Simulation summary

crystal, symmetry, case, functional, remark, result, lab value
cubic Rh₃ScC, "Pm3̄m, no. 221", -, DFT-r2SCAN, -, unit-cell parameter a 4.069 Å, "a = 4.017 Å (filled Cu3Au type, slightly carbon-deficient ScRh3C1-x, in equilibrium with Rh and C)"
gas-phase dissociative electron attachment e⁻ + MoO2(OMe) → MoO(OMe) + O⁻, -, -, PBE0-D3(BJ)//ωB97X-D3(BJ), not checked against measurements, 0 K thermochemical threshold energy 4.75 eV, -
InGaZnO4, P2/m, "Al on Ga's site next to Mg on Zn's site, Ga and Zn ordered in rows, charge 0, atom: Al with 5 O at 1.80 to 2.08 Å, part of the defect", r2SCAN ΔSCF, "such values missed their lab check, which had only other elements", ΔE_B(Al 2p) relative to Al_Ga (q = 0) -0.01 eV; Al 2p initial-state CLS vs. Al_Ga (q = 0) -0.03 eV; final-state contribution to the Al 2p core-level shift relative to Al on the Ga site in charge state 0 0.02 eV, -
reaction NH₂* + O* → NH* + OH* on the Rh(111) surface, -, -, r2SCAN+rVV10//rev-vdW-DF2, not checked against measurements; the slab's lower magnetic state isn't used, ΔE_r (each adsorbed species calculated separately) -0.06 eV, -
gas-phase reaction AlFCl2 → AlCl2 + F, -, -, CCSD(T)//PBE0-D3(BJ), not checked against measurements, bond dissociation energy at 298 K (as an enthalpy) 644.3 kJ/mol, -
interstitial H at the Σ5 (310)[001] symmetric tilt grain boundary in bcc Mo, -, "boundary decorated with one H atom per 0.31 nm², elongated along its normal at 0 K with the cross-section held fixed, bicrystal cell of 52 sites, smallest width 5.2 Å, interboundary distance 13 Å", RPBE, not checked against measurements; usually a few % past an instability, ideal tensile strength σ_max (peak normal stress) 25.0 GPa, -
wurtzite GaN, P63mc, "As on N's site, charge +1, spin 1/2, about C1 symmetry, nucleus: Ga with 4 N at 1.96 to 1.97 Å, 3.27 Å from the atom with the most spin", PBEsol on HSE06 geometries, the isotropic part lacks core polarization, A_iso(⁶⁹Ga) -13.6 MHz; anisotropic part (A∥ − a_iso)/2 of the ⁶⁹Ga hyperfine interaction 1.41 MHz, -
amorphous Ga2O3, -, "O atom (bonded to 3 Ga; 2.21 Å from the defect) at an O vacancy (charge 0; the missing O was bonded to 3 Ga; nearest metals Ga at 1.4 Å, Ga at 1.5 Å, Ga at 2.3 Å, Ga at 3.2 Å and Ga at 3.6 Å)", HSE06 on r2SCAN geometries, such values missed their lab check; a learned potential made the glass, ¹⁷O C_Q 4.80 MHz, -
amorphous In-Zn oxide (In:Zn = 1:2), -, "In atom (neighbours O at 2.09, 2.14, 2.21, 2.22, 2.23 and 2.33 Å; nearest metal Zn at 3.05 Å; 3.71 Å from the defect) at interstitial H (charge 0; as H on metal; nearest metals Zn at 1.7 Å, In at 2.2 Å, Zn at 2.3 Å, Zn at 2.7 Å and In at 3.2 Å)", LAK on r2SCAN geometries, a learned potential made the glass; the structure isn't a minimum in HSE06; the isotropic part lacks core polarization; this form is never the stable one in HSE06, isotropic ¹¹⁵In HFCC -42.7 MHz; smallest-magnitude eigenvalue of the In-115 hyperfine matrix -42.1 MHz; principal hyperfine parameter A_ii of ¹¹⁵In (second largest in magnitude) -42.7 MHz; ¹¹⁵In hyperfine coupling tensor principal component (largest in magnitude) -43.3 MHz, -
gaseous Ti(OiPr)⁻, -, anion of: isopropoxotitanium, ωB97M-V//ωB97X-D3(BJ), -, spin degeneracy of the electronic ground state 3, -
bare silicon (100) with p(2×2) dimer buckling, -, "one impact of a neutral 25 eV H atom, θ_i = 0° from the normal, aim point 0.1 Å off the topmost Si, impact parameter b = 0.10 Å (top Si) and 1.82 Å (Si, 1.4 Å deep), T_slab = 0 K, depth = 0 at the topmost host atom, positive downward", r2SCAN molecular dynamics, "the pseudopotentials make the closest collision's repulsion too low; one trajectory, not a mean", distance from the projectile to the nearest atom at 5.4 fs 1.47 Å; distance from the projectile to the nearest atom at 6.4 fs 2.15 Å; distance from the projectile to the nearest atom at 7.3 fs 2.82 Å, -
F-terminated α-cristobalite SiO₂(101) (4.9 F nm⁻²), -, "etch step (*O)3SiF + Cl(g) → (*O)2SiClF + *O• (Cl• breaking the Si-O back bond, from the Si side), cell area 1.63 nm²", HSE06-D3(BJ)//r2SCAN+rVV10 with a CCSD(T) cluster correction, this method missed its lab check on barriers; a lower path may exist; semilocal DFT tends to lower or remove radicals' barriers; without the halogen atom's spin-orbit coupling, relative TS energy (separated reactants = 0) 1.90 eV, -